Computed values

Within r2SCAN + T-matrix, Ba replacing Si in 4H-SiC (4H polytype, quasicubic silicon site, -2 charge state) (remark: not checked against measurements; the defect's scattering is probably a little low; a charged defect's resonance can depend on the cell's size) is found to have a lowest phonon resonance frequency (sharp or broad resonance) in the scattering phase shifts of 3.0 THz. Within r2SCAN + T-matrix, N replacing O in ZnInGaO4 (space group R3m, no. 160) (ordered model, O site coordinated by 3 Ga and 1 Zn, charge state -1) (remark: not checked against measurements; the defect's scattering is probably a little low; a charged defect's resonance can depend on the cell's size; the real, disordered material conducts heat much less well) is found to have a lowest phonon resonance frequency (sharp or broad resonance) in the scattering phase shifts of 2.4 THz.